DFT results

PBEsol ΔSCF on r²SCAN+rVV10 geometries predicts that a surface Si atom (bonded to H and 2 Si, and to C of the adsorbate; 0.1 Å above the adsorbate-free surface's top heavy atom) beside reacted CO2 (inserted into a surface Si-Si bond) on H-covered Si(100)-p(2×1) with all dimers doubly occupied (one H per dimer Si) (coverage 0.85 per nm²) (remark: other products may be lower) has a core-level Si 2p3/2 binding energy (from the vacuum level of the adsorbate-free surface, calibrated to one measured line) of 104.43 eV and a core-level Si 2p3/2 binding-energy shift (relative to the substrate's own line) of 0.44 eV. r²SCAN ΔSCF on r²SCAN+rVV10 geometries predicts that a surface Si atom (bonded to 3 O, and to Cl of the adsorbate; 1.3 Å below the adsorbate-free surface's top heavy atom) beside reacted SiCl4 (split into Cl3Si (on O) and Cl (on Si)) on a-SiO2 with CH3 bonded to surface Si at 4.1 groups/nm² (coverage 0.69 per nm²) (remark: its lab check passed, but had no case like this; one small patch, and a learned potential made the glass; other products may be lower) has a core-level Si 2p3/2 binding energy (from the vacuum level of the adsorbate-free surface, calibrated to one measured line) of 108.08 eV, a core-level Si 2p3/2 binding-energy shift (relative to the substrate's own line) of -0.01 eV, an initial-state part of the Si 2p3/2 shift (relative to the substrate's own line) of 0.02 eV and a final-state (screening) part of the Si 2p3/2 shift (relative to the substrate's own line) of -0.03 eV. PBEsol ΔSCF on r²SCAN+rVV10 geometries gives a surface Si atom (bonded to 4 Ni and Si, and to Cl and Mo of the adsorbate; 0.1 Å above the adsorbate-free surface's top heavy atom) beside intact adsorbed MoO2Cl2 on bare, unpassivated NiSi(010) (space group No. 62, Pnma setting, b shortest) (coverage 0.89 per nm²) (remark: its lab check passed, but had no case like this; the thin slab distorts; the surface is metastable, as it has a lower form) a core-level Si 2p3/2 binding energy (from the Fermi level, calibrated to one measured line) of 100.16 eV and a core-level Si 2p3/2 binding-energy shift (relative to the substrate's own line) of 0.39 eV. PBEsol ΔSCF on r²SCAN+rVV10 geometries gives a Si atom (bonded to 2 H and 2 N, and to Co of the surface) of intact adsorbed SiH2(NEt2)2 on clean Si-Co-Si trilayer-terminated CoSi2(111) (coverage 0.91 per nm²) (remark: its lab check passed, but had no case like this; partly dissociated, with a bond stretched by over 18%; at best metastable, as a reacted form is lower) a core-level Si 2p3/2 binding energy (from the Fermi level, calibrated to one measured line) of 99.92 eV and a core-level Si 2p3/2 binding-energy shift (relative to the substrate's own line) of 0.34 eV.